{"compound": "PtSn₂TaSe₈", "space_group": "P3m1, no. 156", "system": "phosphorus at the selenium position (PSe) (site 5 of 8), 1 of 32 replaced", "method": "mBEEF", "average DOS within approximately ±0.4 eV of the Fermi level [states/eV per atom]": 0.242}
{"compound": "YCu6Ga6", "space_group": "C2/m", "system": "Hg substituting for Ga (site 3 of 3), 1 in 12", "method": "r2SCAN+SOC", "average DOS within approximately ±0.4 eV of the Fermi level [states/eV per atom]": 0.249}
{"compound": "SrCuAs", "space_group": "I41md", "system": "Lu substituting for Sr, 1 in 10", "method": "DFT-PBEsol", "average DOS within approximately ±0.4 eV of the Fermi level [states/eV per atom]": 0.297}
{"compound": "BiCu₇O₁₂", "space_group": "Im3̄, no. 204", "system": "neutral bismuth antisite on the copper site (BiCu) (6-fold site), 40 atoms per supercell", "method": "r2SCAN+D3(BJ)", "average DOS within approximately ±0.4 eV of the Fermi level [states/eV per atom]": 0.327}
{"compound": "InPtRh₂", "space_group": "I4/mmm, no. 139", "system": "neutral indium antisite on the platinum site (InPt), 32 atoms per supercell", "method": "v2-sregTM", "average DOS within approximately ±0.4 eV of the Fermi level [states/eV per atom]": 0.955}
{"compound": "tetragonal pentamolybdenum trisilicide", "system": "antimony at the silicon position (SbSi) (next to 8 Mo and 2 Si), 1 of 18 replaced", "method": "r2SCAN-L", "average DOS within approximately ±0.4 eV of the Fermi level [states/eV per atom]": 0.675}
{"compound": "Zn₃GeSb₄", "space_group": "I4̄2m, no. 121", "system": "neutral zinc vacancy (VZn) (site 1 of 2), 32 atoms per supercell", "method": "DFT-PBEsol", "average DOS within approximately ±0.4 eV of the Fermi level [states/eV per atom]": 0.465}
{"compound": "CaPd2P2", "space_group": "P2/m", "system": "neutral Ca vacancy, 30-atom cell", "method": "DFT-r2SCAN", "average DOS within approximately ±0.4 eV of the Fermi level [states/eV per atom]": 0.367}
{"compound": "La₂PAs", "space_group": "P4/mmm, no. 123", "method": "vdW-DF2", "average DOS within approximately ±0.4 eV of the Fermi level [states/eV per atom]": 0.152}
{"compound": "AgMn₂Hf₃", "space_group": "P4/mmm, no. 123", "method": "vdW-DF2", "average DOS within approximately ±0.4 eV of the Fermi level [states/eV per atom]": 0.837}
{"compound": "WNb", "space_group": "P4/nmm, no. 129", "system": "neutral tungsten vacancy (VW), 32 atoms per supercell", "method": "r2SCAN+SOC", "average DOS within approximately ±0.4 eV of the Fermi level [states/eV per atom]": 0.721}
{"compound": "titanium disulfide", "space_group": "P3̄m1, no. 164", "method": "r2SCAN+D3(BJ)", "average DOS within approximately ±0.4 eV of the Fermi level [states/eV per atom]": 0.149}
{"compound": "VTi₄O₈", "space_group": "C2/m, no. 12", "system": "manganese at the titanium position (Mn_Ti) (site 3 of 3), 1 of 8 replaced", "method": "DFT-r2SCAN", "remark": "doubtful: the run may have ended in a false, metastable or unconverged electronic or spin state", "average DOS within approximately ±0.4 eV of the Fermi level [states/eV per atom]": 0.343, "spin polarization near EF [%]": 9.19, "M_tot per cell [μ_B]": 4.739, "highest spin moment of any atom [μ_B]": 2.051}
{"compound": "4H-Ag", "space_group": "P63/mmc", "system": "Li substituting for Ag (site 2 of 2), 1 in 36", "method": "r2SCAN+SOC", "average DOS within approximately ±0.4 eV of the Fermi level [states/eV per atom]": 0.265}
{"compound": "hexagonal tricobalt nitride", "system": "arsenic at the cobalt position (AsCo), 1 of 18 replaced", "method": "DFT-PBEsol", "average DOS within approximately ±0.4 eV of the Fermi level [states/eV per atom]": 1.196, "spin polarization near EF [%]": -38.43, "M_tot per cell [μ_B]": 11.04, "highest spin moment of any atom [μ_B]": 1.026}
{"compound": "TiTa₂Sr₃O₉", "space_group": "P3̄m1, no. 164", "method": "LAK", "average DOS within approximately ±0.4 eV of the Fermi level [states/eV per atom]": 0.237}
{"compound": "Ta2W2MoSi10", "space_group": "Fmm2", "system": "neutral W vacancy (site 1 of 2), 45-atom cell", "method": "HISS", "average DOS within approximately ±0.4 eV of the Fermi level [states/eV per atom]": 0.203}
{"compound": "InGa3P4", "space_group": "Pm-3m", "method": "TPSS", "average DOS within approximately ±0.4 eV of the Fermi level [states/eV per atom]": 0.456}
{"compound": "Pd₂AsSe", "space_group": "P2₁/c, no. 14", "method": "DFT-r2SCAN", "average DOS within approximately ±0.4 eV of the Fermi level [states/eV per atom]": 0.458}
{"compound": "Nb₇TaAs₂P₆", "space_group": "Cm, no. 8", "method": "HISS", "average DOS within approximately ±0.4 eV of the Fermi level [states/eV per atom]": 0.145}
{"compound": "NiNbB", "space_group": "P6̄2m, no. 189", "system": "iron at the nickel position (FeNi), 1 of 9 replaced", "method": "r2SCAN+rVV10", "average DOS within approximately ±0.4 eV of the Fermi level [states/eV per atom]": 0.523, "spin polarization near EF [%]": 0.92, "M_tot per cell [μ_B]": 1.841, "highest spin moment of any atom [μ_B]": 1.833}
{"compound": "CoHf₂Sb", "space_group": "P2₁/m, no. 11", "method": "mBEEF", "average DOS within approximately ±0.4 eV of the Fermi level [states/eV per atom]": 0.658}
{"compound": "Ti₂ZrN₃", "space_group": "P3̄m1, no. 164", "method": "r2SCAN+D3(BJ)", "average DOS within approximately ±0.4 eV of the Fermi level [states/eV per atom]": 0.378}
{"compound": "indium bismuthide", "space_group": "P4/nmm, no. 129", "system": "aluminum at the indium position (AlIn), 1 of 16 replaced", "method": "DFT-PBEsol", "average DOS within approximately ±0.4 eV of the Fermi level [states/eV per atom]": 0.357}